Simulation summary

We ran DFT-r2SCAN on Hf4AgIn (space group Cmmm, No. 65) and found that its G is 42.0 GPa, its elastic modulus (E) is 111 GPa, its Poisson's coefficient ν is 0.32, its crystal density is 12.2 g/cm³, its bulk modulus −V(∂P/∂V) is 105 GPa and its Ranganathan–Ostoja-Starzewski anisotropy index is 3.2. We ran DFT-r2SCAN on Mg2ZrPd (space group F-43m, No. 216) and found that its G is 43.2 GPa, its elastic modulus (E) is 112 GPa, its Poisson's coefficient ν is 0.30, its crystal density is 5.53 g/cm³, its bulk modulus −V(∂P/∂V) is 91.3 GPa and its Ranganathan–Ostoja-Starzewski anisotropy index is 1.2. We ran DFT-r2SCAN on TiNb4Ge3 (space group I4/mcm, No. 140) and found that its G is 93.0 GPa, its elastic modulus (E) is 239 GPa, its Poisson's coefficient ν is 0.28, its crystal density is 8.07 g/cm³, its bulk modulus −V(∂P/∂V) is 182 GPa and its Ranganathan–Ostoja-Starzewski anisotropy index is 0.28. When YPd4Si (space group Cmmm, No. 65) is calculated with DFT-r2SCAN, the G is 44.0 GPa, the elastic modulus (E) is 121 GPa, the Poisson's coefficient ν is 0.37, the crystal density is 8.88 g/cm³, the bulk modulus −V(∂P/∂V) is 155 GPa and the Ranganathan–Ostoja-Starzewski anisotropy index is 1.7. When Ba2RuAgN (space group P4/mmm, No. 123) is calculated with r²SCAN+rVV10, the G is 30.4 GPa, the elastic modulus (E) is 78.8 GPa, the Poisson's coefficient ν is 0.30, the crystal density is 6.62 g/cm³, the bulk modulus −V(∂P/∂V) is 58.0 GPa and the Ranganathan–Ostoja-Starzewski anisotropy index is 3.4. When Nd2W2O7(TeO3)2 (space group P-1) is calculated with DFT-r2SCAN, the G is 45.8 GPa, the elastic modulus (E) is 113 GPa, the Poisson's coefficient ν is 0.24, the crystal density is 7.00 g/cm³, the bulk modulus −V(∂P/∂V) is 69.3 GPa and the Ranganathan–Ostoja-Starzewski anisotropy index is 0.38. When BiSbS3 (space group Pnma, No. 62) is calculated with r²SCAN+rVV10, the G is 19.3 GPa, the elastic modulus (E) is 48.7 GPa, the Poisson's coefficient ν is 0.26, the crystal density is 5.72 g/cm³, the bulk modulus −V(∂P/∂V) is 31.6 GPa and the Ranganathan–Ostoja-Starzewski anisotropy index is 1.6. We ran DFT-r2SCAN on ScTaNi2Pt4 (space group Pmm2) and found that its G is 81.9 GPa, its elastic modulus (E) is 218 GPa, its Poisson's coefficient ν is 0.33, its crystal density is 15.9 g/cm³, its bulk modulus −V(∂P/∂V) is 218 GPa and its Ranganathan–Ostoja-Starzewski anisotropy index is 0.22.